Simulation summary

Q: What does r²SCAN give for BaPdAl2O5 (C2)?
A: The volume is 14.8 Å³/atom.